Crystal	Symmetry	System	Functional	Result
ReMo₃S₈	No. 44	+0.5% biaxial strain in the (010) plane	DFT-PBEsol	density of states N(E) averaged over approximately E_F ± 0.4 eV 0.245 states/eV per atom
Cr₄Nb₄CN₃	No. 38	+6.75% shear strain between [100] and [010]	rSCAN	density of states N(E) averaged over approximately E_F ± 0.4 eV 0.401 states/eV per atom; energy difference ΔE with respect to the unstrained lattice 44.80 meV per atom; shearing stress 18.58 GPa
Au₃Ba₂Sb₃O₈	No. 155	at 5 GPa	PW91	density of states N(E) averaged over approximately E_F ± 0.4 eV 0.356 states/eV per atom
Nb₄NaO₅F	No. 123	+2% biaxial strain in the (001) plane, other dimensions held	DFT-r2SCAN	density of states N(E) averaged over approximately E_F ± 0.4 eV 0.210 states/eV per atom; energy difference ΔE with respect to the unstrained lattice 15.62 meV per atom; average in-plane stress (σ_xx + σ_yy)/2 (tensile > 0) 9.592 GPa
YCu6Al6	Immm	-	DFT-PBE	density of states N(E) averaged over approximately E_F ± 0.4 eV 0.279 states/eV per atom
VCrAs₂Cl₂	No. 187	-	rev-vdW-DF2	density of states N(E) averaged over approximately E_F ± 0.4 eV 0.550 states/eV per atom; spin polarization around the Fermi energy 27.07 %; largest local spin magnetic moment μ_spin 0.706 μ_B
Rh2Sn	Pnma	+1% uniaxial strain along [010]	DFT-r2SCAN	density of states N(E) averaged over approximately E_F ± 0.4 eV 0.707 states/eV per atom; energy difference ΔE with respect to the unstrained lattice 0.506 meV per atom; σ (uniaxial, tension positive) 1.053 GPa
Pb₃Eu	No. 123	-	DFT-r2SCAN	density of states N(E) averaged over approximately E_F ± 0.4 eV 0.773 states/eV per atom; largest local spin magnetic moment μ_spin 6.533 μ_B
Co₂Ti₂Ba₂As₄O	No. 139	+1.2% biaxial strain in the (001) plane	DFT-PBE	density of states N(E) averaged over approximately E_F ± 0.4 eV 0.668 states/eV per atom; spin polarization around the Fermi energy 5.27 %; largest local spin magnetic moment μ_spin 0.614 μ_B; energy difference ΔE with respect to the unstrained lattice 2.689 meV per atom; average in-plane stress (σ_xx + σ_yy)/2 (tensile > 0) 1.881 GPa
In₈NiCuMn₂	No. 89	-	DFT-PBE	density of states N(E) averaged over approximately E_F ± 0.4 eV 0.474 states/eV per atom; spin polarization around the Fermi energy 0.61 %; largest local spin magnetic moment μ_spin 2.855 μ_B
SbB₇P₈	No. 25	-	PBE+D3(BJ)	density of states N(E) averaged over approximately E_F ± 0.4 eV 0.226 states/eV per atom
RuCo5Cu	P-6m2	-	DFT-PBE	density of states N(E) averaged over approximately E_F ± 0.4 eV 1.072 states/eV per atom; spin polarization around the Fermi energy -37.50 %; largest local spin magnetic moment μ_spin 1.659 μ_B